First-principles data

At the r²SCAN level, Mg3Ta2O8 (space group C2/c) shows a bulk over shear modulus of 2.35, a longitudinal sound speed of 5.45 km/s, a transverse sound speed of 2.84 km/s, a mean sound speed of 3.18 km/s, a Debye temperature of 410 K and a minimum lattice thermal conductivity of 1.2 W/(m K).
According to r²SCAN+rVV10, YCsP2Se4S3 (space group C2) has a field gradient Vzz (P) of 3.37 ×10²¹ V/m² and a field gradient's asymmetry (P) of 0.14.
According to r²SCAN, ordered Hf0.25Zr0.75Al2 (space group P3m1) has a volume of 17.4 Å³ per atom.
According to r²SCAN+U, MoTiMnO6 (space group P42nm) has a magnetisation of 0.61 T.
According to r²SCAN+rVV10 shifted to the HSE06 gap, U2CdBa3S9 (space group P-3m1) has a calculated onset above band gap of 0.29 eV, an onset of direct absorption at 10 per μm of 2.61 eV, a direct absorption at 589 nm of 0.066 per μm and an efficiency of an ideal solar cell 0.5 μm thick by direct absorption of 15.1 %.
At the r²SCAN level, Ga2In2Mg3 (space group P-1) shows an energy of formation of -0.06 eV per atom.
At the HSE06 level, Cs6OBr4 (space group R-3c) shows a calculated least direct gap of 3.14 eV and a calculated band gap with spin-orbit coupling of 3.14 eV.
According to r²SCAN, Mg3GaN (space group Pm-3m) has a unscreened plasma energy of free electrons of 5.00 eV, a lowest plasmon of 12.17 eV, a plasmonic quality −ε1/ε2 at 633 nm of 2.0, a sunlight absorbed by an opaque piece of 36 %, a daylight through a 10 nm film of 57 % and a mean interband ε2 from 800 to 2500 nm of 31.
According to r²SCAN, Ir2MgGe2 (space group P4/nmm) has a permittivity at 633 nm (ε1) of -2.8 and a permittivity at 633 nm (ε2) of 21.
At the r²SCAN+rVV10 shifted to the HSE06 gap level, TmHoCs2Se4 (space group P2/m) shows a refractive index at 589 nm (perpendicular to the ab plane) of 2.37, a refractive index at 589 nm (along b) of 2.46 and a refractive index at 589 nm (along a) of 2.46.
At the r²SCAN level, CoLa2Si3 (space group Fmmm) shows a resistivity times mean free path along worst axis of 70.5 ×10⁻¹⁶ Ω m².
According to r²SCAN+SOC, GaSiTe3 (space group P-31m) has a r2SCAN gap with the coupling of 0.17 eV.